With RPBE//rev-vdW-DF2, we obtain for NH3 adsorbed on Ru(10-15) precovered with 1.2 dmpd per nm² (1.69 nm² cell, dmpd: 2,4-dimethylpentadienyl) (remark: the same calculation in rev-vdW-DF2 missed its lab check on clean surfaces) an adsorption energy (negative if bound) of -0.73 eV. Calculations on interstitial Ta in beta-Si3N4 in P63/m (net spin 0 μB at charge -1 and 1 μB at charge -2, in a metastable form at charge -1) with hybrid DFT (HSE06) (remark: one charge is never the lowest (negative U); a lower electronic state was found; the same atoms are lower as another defect; such barriers missed their lab check, and real ones can be far lower) yield a classical capture barrier from the configuration-coordinate curves (electron capture at charge -1) of 0.76 eV and a Marcus capture barrier (electron capture at charge -1) of 0.69 eV.